orthorhombic Ni5 V1 in Cmmm (-3% [001] uniaxial strain) was studied in SevenNet-0 (machine-learned potential), where its strain energy per atom equals 3.576 meV atom⁻¹ and its uniaxial stress (tension positive) equals -3.372 GPa.
rhombohedral Ag1 Co1 in R3̄m ((0001) biaxial strain, ε∥ = +1.6%, ε⊥ = 0) was studied in r2SCAN, where its mean in-plane normal stress in the tension-positive convention equals 5.555 GPa.